Calculated properties

wurtzite aluminum nitride, defect pair of a substitutional Ti impurity at the Al site and a substitutional C impurity at the N site (Ti<sub>Al</sub>–C<sub>N</sub>), charge -1, spin 1/2, about Cs symmetry, nucleus: N with 3 Al at 1.85 to 1.86 Å and 1 Ti at 2.10 Å, 2.1 Å from the atom with the most spin by PBEsol on HSE06 geometries -> isotropic ¹⁴N hyperfine coupling a -3.62 MHz, axial ¹⁴N hyperfine coupling b (A∥ = a + 2b) 1.40 MHz, quadrupole coupling eQVzz/h of ¹⁴N 0.30 MHz, net spin on the atom (in its Voronoi cell) 0.044 electrons
additional C atom in a-TiN, single periodic cell, energetically preferred site, surrounded by Ti at 2.00, 2.11, 2.12, 2.16, 2.51 Å, static energies without ZPE by PBEsol on rescaled r²SCAN geometries (remark: not checked against measurements; a site's energy may be too low, if the glass itself settled; a most stable site has a host atom moved to another place, and a lower one may have been missed; a learned potential made the glass) -> solution energy at the most stable site (per atom, from diamond) -0.12 eV
otherwise clean Ge(001)-2×1, reaction SnH2* → Sn* + H2(g) (elimination from an adsorbed fragment; the group's H leaves with one of its own H atoms) bridging neighbouring atoms of two dimers in one row (Ge and Ge), 2.56 nm² cell by RPBE//r²SCAN+rVV10 (remark: not checked against measurements; a state with two lone dangling bonds may have a lower, spin-polarized form; the surface rearranged as it relaxed) -> activation barrier 0.80 eV, reverse barrier (from the adsorbed products) 0.90 eV
amorphous Ta45C30N25, melt-quenched, atoms at rest by r²SCAN + Kubo-Greenwood on PBEsol geometries (remark: this method missed its lab check on glasses; the true value may be far higher, owing to localization; some light atoms bonded to each other; a learned potential made the glass) -> residual resistivity 307 μΩ cm
gas-phase dissociative electron attachment e⁻ + YCp2(SH) → YCp(SH)⁻ + Cp by r²SCAN-D4//ωB97X-D3(BJ) (remark: not checked against measurements) -> thermochemical threshold energy at 0 K 3.61 eV
substitutional chlorine impurity (Cl_O) in an amorphous oxide of In and Ga in the atomic ratio 3:1, Fermi level at the conduction-band minimum, relative to ½Cl<sub>2</sub> and ½O<sub>2</sub> by HISS (remark: a learned potential made the glass; not checked against measurements; some sites trap no further electrons) -> standard deviation over sites of the formation energy (charge +1) 0.34 eV
Al(C2H5)2(hfac) adsorbed on Al/Cu-terminated η2-CuAl(001) (axes b < c < a), hfac: hexafluoroacetylacetonate by r²SCAN+rVV10//rev-vdW-DF2 (remark: the same calculation in rev-vdW-DF2 missed its lab check) -> adsorption energy (negative if bound) -3.13 eV, formation energy (against Al(s), CH4(g), H2O(g), HF(g) and H2(g)) 8.60 eV
near-interface H_i at the GaN(0001)/pseudomorphic Al<sub>0.5</sub>Ga<sub>0.5</sub>N interface, 6.3 Å into the Al0.5Ga0.5N from interface 1, the Ga face, (0001), of GaN against Al0.5Ga0.5N, bonded to 1 Ga + 1 N at charge +1, bonded to 2 Al + 1 Ga at charge -1, Fermi level at the VBM of GaN, against H2 molecules by r2SCAN (remark: one site in one model; the H stays a proton, with its electrons on the stack's own atoms; not checked against measurements) -> formation energy (charge 0) 2.90 eV
bare RuAl(110), ordered monolayer of the carboxylic acid C12H24O2 (R-COOH → RCOO* + ½ H2, R = undecyl), 3.99 molecules per nm², 1 per cell by optB88-vdW on rev-vdW-DF2 geometries (remark: not checked against measurements; r2SCAN+rVV10's magnetism here may be an artefact) -> reaction energy per molecule (from the uncoated surface and the gas, negative if favourable) -2.59 eV
AlI on Al/Cu-terminated θ-CuAl<sub>2</sub>(101) by detailed balance with unit sticking on rev-vdW-DF2 (remark: this method missed its lab check on binding energies) -> log10 of the desorption rate constant in s⁻¹ (200 °C) -4.6, log10 of the desorption rate constant in s⁻¹ (300 °C) -1.1, log10 of the desorption rate constant in s⁻¹ (400 °C) 1.4
Sb6/Ir(111), without surface reaction by RPBE (remark: the same calculation in r2SCAN+rVV10 missed its lab check; a larger cell may hold a lower, longer shape) -> energy of the heaped or upright form less the flat-lying form 2.72 eV
amorphous mixed oxide of indium, gallium and zinc in the atomic proportions 4:2:3, In atom (with a share of the trapped electrons; neighbours O at 2.10, 2.22, 2.24, 2.37 and 2.45 Å; nearest metal In at 2.82 Å; 2.13 Å from the defect) at an O vacancy holding one H (charge -1; as H on metal; the missing O was bonded to 2 In and 2 Zn; nearest metals In at 1.7 Å, In at 2.1 Å, Zn at 2.3 Å, Zn at 2.3 Å and In at 3.2 Å) by r2SCAN (remark: a learned potential made the glass; metals trap two of the electrons, and in HSE06 such forms are almost never as stable as charge +1) -> gain of s electrons in the atom's sphere (relative to the same atom without the defect) 0.09
In-Ga-O in the amorphous phase (In:Ga at. ratio 1:1), O atom (bonded to 3 Ga; 3.91 Å from the defect) at an O vacancy holding one H (charge +1; as H on metal; the missing O was bonded to 2 In and 2 Ga; nearest metals Ga at 2.1 Å, In at 2.2 Å, Ga at 2.4 Å, In at 2.9 Å and In at 3.4 Å) by r2SCAN (remark: such values missed their lab check; a learned potential made the glass; the structure isn't a minimum in HSE06) -> quadrupole coupling C_Q of ¹⁷O 4.84 MHz, field-gradient asymmetry η 0.16
gaseous MgCp(OtBu), name: (tert-butoxo)(cyclopentadienyl)magnesium by r²SCAN-D4//ωB97X-D3(BJ) (remark: not checked against measurements) -> vertical ionization energy 8.04 eV, adiabatic ionization energy 8.02 eV
amorphous Ga-Zn oxide (Ga:Zn = 1:2), O atom (of a hydroxyl; neighbours Ga at 1.90 Å (which has 4 O), Ga at 2.24 Å (5 O), Zn at 2.28 Å (4 O); H at 0.979 Å; 0.98 Å from the defect) at interstitial H (charge +1; as a hydroxyl; nearest metals Ga at 2.4 Å, Zn at 2.5 Å, Zn at 2.5 Å, Zn at 2.7 Å and Zn at 2.7 Å), 1 eV broadening, energy scale calibrated to ZnO's measured peak by LAK with a full core hole on r²SCAN geometries (remark: not checked against measurements; a learned potential made the glass; includes a lasting rearrangement of the glass) -> peak cross-section of the O K-edge absorption (the only peak) 1.56 Mb
tantalum nitride (#189), vacancy-assisted Sc migration, replacing tantalum, with a tantalum-site vacancy as its partner by r2SCAN -> Bader charge of Sc (at the transition state) 1.77 e, magnetic moment of Sc (at the transition state) 0 μB, relaxation volume (at the transition state) 1.5 Å³, shortest Sc-N distance (at the transition state) 2.16 Å